Computed values

## tetratantalum hafnium pentacarbide (HfTa4C5) (space group I4/mmm), (001) surface plane, 11.2 Å film
GAM results
WF: 3.47 eV

## Y2Pd2In(100) surface (space group P4/mbm), 3.8 Å film
DFT-r2SCAN results
WF: 3.22 eV

## BaRh2In(11-20) surface (space group R-3m), 6.9 Å film
DFT-r2SCAN results
WF: 3.34 eV

## Ta2Mo3(110) surface (space group P4/mmm), 4.5 Å film
r²SCAN+SOC results
WF: 4.56 eV

## InSbSSe2, V_In^{0} in a sheet, 35-atom cell
r²SCAN+D3(BJ) results
remark: doubtful: the cells may differ in a second way, such as a distortion that only some of them made, so their differences needn't come from the stated change
WF: 5.63 eV

## Y2FeGa6(111) surface (space group Fm-3m), 4.9 Å film
DFT-PBEsol results
WF: 4.10 eV

## Ir2Cu3(10-11) surface (space group R-3m), 4.6 Å film
DFT-r2SCAN results
WF: 4.94 eV

## Hf2AlN(11-20) surface (space group R-3m), 9.5 Å film
SOGGA results
WF: 3.33 eV